DFT results

4H-SiC in P63mc, Ti on Si's site next to interstitial H, in its lowest form at each charge; DD-r2SCAN (remark: not checked against measurements); relaxation volume (charge -1, Fermi level at the valence band top): 7.9 Å³; relaxation volume (charge -1, Fermi level at the conduction band bottom): 7.4 Å³; slope of the formation energy with tensile biaxial strain in the (001) plane (charge -1, Fermi level at the valence band top): -200 meV/%; slope of the formation energy with tensile strain under uniaxial stress along [100] (charge -1, Fermi level at the valence band top, minimum over orientations): -81 meV/%; slope of the formation energy with tensile strain under uniaxial stress along [100] (charge -1, Fermi level at the valence band top, maximum over orientations): -78 meV/%
Cu(111) clean surface, reaction NMe2* → NMe* + CH3* (ligand's decomposition on a metal; following HNMe2 → NMe2* + H), surface supercell of 0.88 nm²; transition-state theory on rev-vdW-DF2//r2SCAN+rVV10 (remark: not checked against measurements); log10 of the rate constant of crossing the barrier in s⁻¹ (100 °C): -9.6; log10 of the rate constant of crossing the barrier in s⁻¹ (200 °C): -4.8; log10 of the rate constant of crossing the barrier in s⁻¹ (300 °C): -1.6; log10 of the rate constant of crossing the barrier in s⁻¹ (400 °C): 0.6
oxygen vacancy with incorporated nitrogen near the interface between amorphous Al2O3 and the amorphous InGaZnO4 beneath it, d_int = 2.0 Å (in a-Al2O3, from interface #2); DFT-HSE06 (remark: one site in one model; the passivant doesn't stay bonded at the defect; includes a wider rearrangement of the stack; an unsure charge correction; its depth differs with its charge; this method missed its lab check); transition level above valence band of amorphous InGaZnO4 (+5/+4): 1.05 eV; transition level above valence band of amorphous InGaZnO4 (+4/+1): 1.58 eV
SiCl4* → SiCl3* + Cl* on I-precovered, Si-terminated TaSi2(10-12) (6.5 I/nm²), A = 1.53 nm²; RPBE//rev-vdW-DF2 (remark: the barrier may be too high, as the path starts above the reactants' lowest state; the surface itself rearranges; the layer rearranges into a higher form than its reference, and a lower one may exist; the search may have missed a lower arrangement of the layer; DFT didn't follow the whole path); energy of the transition state relative to the gas-phase reactant: 4.19 eV; energy of the transition state less that on the clean surface, both relative to the gas: 3.18 eV
a-In2O3, In atom (bonded to 5 O at 2.03 to 2.42 Å), quenched sample no. 6, free of defects; DFT-r2SCAN (remark: such values missed their lab check, which had only other elements; a learned potential made the glass); quadrupole coupling C_Q of ¹¹⁵In: 135 MHz; field-gradient asymmetry η: 0.38
corundum (alumina), Si–Ca complex (SiAl–CaAl), charge +2, spin 1, about C1 symmetry, nucleus: Si with 6 O at 1.80 to 1.84 Å, part of the defect, 5.28 Å from the atom with the most spin; DFT-HSE06 (remark: the isotropic part lacks core polarization); isotropic ²⁹Si hyperfine coupling a: 0.22 MHz; axial ²⁹Si hyperfine coupling b (A∥ = a + 2b): -0.09 MHz
α-bismuth selenide, interstitial Cl atom (Cl_i), best-case growth conditions for incorporation, μ_Cl = -1.36 eV with the elemental standard state as zero; r2SCAN+rVV10 with HSE06 band edges (remark: a lower state may be missing; the guest may have taken a host atom's site; not converged with the cell's size; not checked against measurements); formation energy with Fermi level at valence band top (charge -1): 2.15 eV; formation energy with Fermi level in mid gap: 1.74 eV
boron substituting for carbon with added hydrogen close to the interface of SiO2 with the (0001) and (000-1) faces of 4H-SiC, 4H-SiC(0001) Si-face/SiO2, interface no. 1, 1.3 Å on the semiconductor side; DFT-HSE06 (remark: one site in one model; one charge is only metastable; includes a wider rearrangement of the stack; its depth differs with its charge; this method missed its lab check); transition level above valence band of 4H-SiC (+2/+1): -1.28 eV
As2Se3 (amorphous), one HF molecule, one amorphous cell, at the diffusion path's bottleneck, nearest atom 2.19 Å from its center in the gas-free matrix, minimum penetrant–matrix distance H–Se 2.60 Å; r2SCAN on r2SCAN+rVV10 geometries (remark: not checked against measurements; a learned potential made the glass; the gas only turns or shifts at the saddle; a lower path may be missing); barrier to permeation (highest point of the easiest path through the glass, relative to the free gas): 0.18 eV; barrier to diffusion (highest point of the easiest path through the glass, relative to the lowest site): 0.58 eV
a bilayer of WSiGeN4 (N-Si-N-W-N-Ge-N from the bottom) on WSi2N4 in AbBcBbA BcCaCcB stacking, sites lettered from the bottom, anions in capitals, strained to a common lattice; DFT (LDA) (remark: not checked against measurements); calculated band gap: 1.68 eV
clean Ta(110) surface, surface Ta atom (bonded to 10 Ta, and to 2 C and Pt of the adsorbate; 0.1 Å above the adsorbate-free surface's top heavy atom; one of 2 alike) beside reacted Pt(MeCp)Me3 (split into C8H13Pt (on Ta) and CH3 (on Ta)), 0.81 nm⁻² coverage; PBEsol ΔSCF on r2SCAN+rVV10 geometries (remark: its lab check passed, but had no case like this; other products may be lower); core-level Ta 4f7/2 binding energy (from the Fermi level, calibrated to one measured line): 22.14 eV; core-level Ta 4f7/2 binding-energy shift (relative to the substrate's own line): 0.57 eV
F-43m GaP containing 7.7×10²⁰ cm⁻³ of Sn_Ga defects (3.12% of Ga sites), periodic dopants in charge state q = 0, undoped lattice parameters from r2SCAN, w/o SOC; HSE06 on r2SCAN geometries (remark: this method missed its lab check); optical effective mass (undoped host with as many electrons in rigid bands): 0.420 m_e; unscreened plasma energy (undoped host with as many electrons in rigid bands): 1.59 eV
tetragonal rutile tin dioxide, N–N complex (NO–NO), charge 0, spin 1, about C2h symmetry, nucleus: Sn with 5 O at 2.03 to 2.08 Å and 1 N at 2.10 Å, 2.1 Å from the atom with the most spin, mean of 2 alike; PBEsol on HSE06 geometries; net spin on the atom (in its Voronoi cell): -0.004 electrons
F_S point defect in 1L Janus MoSSe (2H), free-standing; DFT-HSE06 (remark: such sites, shapes and spins missed their lab check); distance from the F atom to its nearest neighbour, Mo (charge -1): 2.16 Å; Bader charge of the F atom (charge -1): -0.76 e
amorphous gallium zinc oxide with an atomic Ga:Zn ratio of 2:1, O atom (bonded to 2 Ga and 2 Zn; 2.72 Å from the defect) at an O vacancy holding two H (charge +2; as one H on metal and a hydroxyl; the missing O was bonded to 2 Ga and 1 Zn; nearest metals Ga at 1.7 Å, Zn at 2.0 Å, Ga at 2.5 Å, Zn at 2.9 Å and Ga at 3.1 Å); DFT-r2SCAN (remark: not checked against measurements; a learned potential made the glass; includes a lasting rearrangement of the glass; without the cell's charged background, about 0.2 eV higher per unit of positive charge; with the core hole its sign may differ); initial-state O 1s binding-energy shift (relative to its element's mean in the defect-free film): -0.03 eV; initial-state O 1s binding-energy shift (relative to the same atom without the defect): 0.00 eV
Mo substitution for Ti at the (113) TB of C54 TiSi2, energetically preferred site, 0.72 nm² of boundary per solute atom, cell setting with a shortest and c longest; DFT-r2SCAN; shortest Mo-Si distance from the solute: 2.46 Å; shortest Mo-Ti distance from the solute: 3.12 Å; Bader charge of the Mo solute: 0.08 e; Voronoi volume of the Mo solute: 14.3 Å³
clean Mo(110) surface, band of the N-H stretch of NH bonded to three Mo (one mode per cell) at the reacting site after the step NH2* → NH* + H* (earlier: NH2 is adsorbed alone), simulation cell of 1.1 nm²; r2SCAN+rVV10 (remark: such values missed their lab check in r2SCAN+rVV10; the product may have lower forms); harmonic wavenumber: 3451 cm-1; anharmonic wavenumber (Morse estimate): 3285 cm-1; harmonic wavenumber with D in place of H: 2524 cm-1
F-doped silicon oxide (SiOF) with 7 at.% F (amorphous Si36F8O68 model), reaction Si-O + H2S → Si-SH + H-O of one molecule with one Si-O bond, breaking one 1.63 Å bond, chosen for its low saddle-point energy, between an attacked Si with 4 O ligands and a leaving O linking 2 Si at an angle of 132°; r2SCAN+rVV10 (remark: barely checked against measurements; the glass is a bond-switching model; probably about 0.2 eV too low, to judge by coupled cluster on molecules; the highest of 2 saddles); transition-state energy (relative to the free gas and the empty glass): 1.25 eV; activation barrier (from the molecule's lowest state beside the bond): 1.74 eV
zinc-blende gallium phosphide, O–N complex (OP–NP), charge +1, atom: Ga with 1 N at 1.96 Å and 2 P at 2.34 Å, 2.0 Å from the defect; DFT-r2SCAN; Bader charge of Ga (ground state): 0.98 e; change in the Bader charge of Ga (from the perfect crystal): 0.18 e
Au atom occupying an W site in amorphous W50Si20N30, mean of the per-site values; DFT-r2SCAN (remark: not checked against measurements; a learned potential made the glass); substitution energy (against bulk Au and bulk W): 1.79 eV
m-hafnium oxide, Ba–Ba complex (BaHf–BaHf), charge -1, spin 1/2, about C1 symmetry, nucleus: Hf with 8 O at 2.12 to 2.32 Å, 2.32 Å from the atom with the most spin; DD-PBE0 on HSE06 geometries (remark: this charge is never the stable one); net spin on the atom (in its Voronoi cell): -0.011 electrons
gas-phase oxidative addition CuCp + SiH2Cl2 → Cu(SiH2Cl)CpCl; PBE0-D3(BJ)//ωB97X-D3(BJ) (remark: the same calculation in ωB97M-V missed its lab check on activation energies); activation enthalpy at 298 K (from separated reactants, singlet path): -54.3 kJ/mol
F-43m GaSb containing 2.7×10²⁰ cm⁻³ of Ge_Ga defects (1.56% of Ga sites), periodically repeated neutral impurity, at the pure host's r2SCAN+rVV10 lattice constants, SOC not included; LAK on r2SCAN geometries (remark: not checked against measurements; the sampled k-points may miss some valleys); Fermi level above the conduction band edge (undoped host with as many electrons in jellium): 0.348 eV
indium gallium zinc oxide (ZnInGaO4) in R3m, Mn substitutional on Zn (MnZn), ordered structure, charge state +3, 2 unpaired electrons, phonon-carrier scattering neglected, defect concentration 1×10²⁰ cm⁻³, directionally averaged; PBEsol (partly with r2SCAN force constants) + T-matrix and Boltzmann transport (remark: the same calculation in r2SCAN missed its lab check on dopants that give free carriers; leaves out scattering by the defect's spin or reorientation; the real, disordered material conducts heat much less well); lattice thermal conductivity at 300 K (with only the defect's mass change): 22.6 W/(m K)
CdSe:Br (wurtzite, P6₃mc) with Br replacing 2.78% of the Se atoms (4.9×10²⁰ cm⁻³), periodically repeated neutral impurity, at the pure host's r2SCAN+rVV10 lattice constants, SOC not included; TASK on r2SCAN geometries (remark: not checked against measurements); shift of the valence band edge on doping (aligned at the host's cores): -0.030 eV; spectral weight kept by the valence band edge: 94 %; share of the valence band edge on Br: 0.2 %; shift of the conduction band edge on doping (aligned at the host's cores): -0.068 eV; spectral weight kept by the conduction band edge: 100 %; share of the conduction band edge on Br: 0.7 %
pair of neighbouring N_Te substitutional defects in the same plane of a free-standing 2H-MoTe2 monolayer; rev-vdW-DF2 (remark: not checked against measurements); binding energy (positive if they attract) (between neutral defects): 0.24 eV
O-vacancy defect near the interface between Al2SiO5 and GaN(0001), 1.5 Å into the amorphous Al2SiO5 from interface 2, the N face, (000-1), of GaN against Al2SiO5, at a site bonded to 2 Al + 1 Si, Fermi level at the VBM of GaN, against O2 molecules; DFT-r2SCAN (remark: one site in one model; the defect moves or rebonds away from this site; its rebonding leaves an atom further out short of a bond; a lower structure may be missing; not checked against measurements); formation energy (charge +2): 0.50 eV
amorphous In-Ga oxide (In:Ga = 1:1), O atom (bonded to 3 In and 1 Ga; 2.79 Å from the defect) at interstitial H (charge -1; as a hydroxyl; nearest metals Ga at 2.4 Å, In at 2.5 Å, In at 2.6 Å, Ga at 3.1 Å and In at 3.2 Å); HSE06 on r2SCAN geometries (remark: such values missed their lab check; a learned potential made the glass; metals trap two of the electrons, and in HSE06 such forms are almost never as stable as charge +1; includes a lasting rearrangement of the glass); quadrupole coupling C_Q of ¹⁷O: 2.69 MHz
nitrogen diffusion in bulk face-centered cubic silver; DFT-PBEsol (remark: the same calculation in r2SCAN missed its lab check); energy of the substitutional N above the most stable state of N there: 0.73 eV; energy of the interstitial N above the most stable state of N there: 0.00 eV
amorphous InGaZnO_x (In/Ga/Zn molar ratio 3/1/2), Zn atom (bonded to 4 O; 2.67 Å from the defect) at interstitial H (charge -1; as a hydroxyl; nearest metals In at 2.5 Å, In at 2.6 Å, Zn at 2.6 Å, Zn at 2.7 Å and Zn at 2.7 Å); HSE06 on r2SCAN geometries (remark: such values missed their lab check; a learned potential made the glass; metals trap two of the electrons, and in HSE06 such forms are almost never as stable as charge +1; includes a lasting rearrangement of the glass); quadrupole coupling C_Q of ⁶⁷Zn: -22.3 MHz
amorphous In-Ga-Zn oxide (In:Ga:Zn = 5:1:6), O atom (bonded to 4 Zn at 1.91 to 1.98 Å), defect-free, quenched sample 5; DFT-r2SCAN (remark: such values missed their lab check; a learned potential made the glass); quadrupole coupling C_Q of ¹⁷O: 0.50 MHz; field-gradient asymmetry η: 0.66
wet chemical oxidation of the Ga-N bond in GaN (cluster model GaCl2(H2O)-NH2) by aqueous Br2, stepwise oxidative pathway, 1 M etchant, 3 added explicit waters; LC-ωPBE-D3(BJ)/SMD//B3LYP-D4 (remark: this method missed its lab check; includes the metal's uptake of water; the metal may hold too few waters); Gibbs energy of the reactant complex relative to the separated reactants (25 °C): 28.1 kJ/mol; Gibbs energy of the first intermediate relative to the separated reactants (with the bond whole and no new group other than water on the metal, 25 °C): 51.4 kJ/mol; Gibbs energy of the second intermediate relative to the separated reactants (with the bond whole and no new group other than water on the metal after the oxidant has split, 25 °C): 30.9 kJ/mol; Gibbs energy of the third transition state relative to the separated reactants (Ga-Br forms, 25 °C): 52.7 kJ/mol; Gibbs energy of the third intermediate relative to the separated reactants (with the bond whole and a new group other than water on the metal after the oxidant has split, 25 °C): 21.8 kJ/mol; Gibbs energy of the product complex relative to the separated reactants (25 °C): 17.4 kJ/mol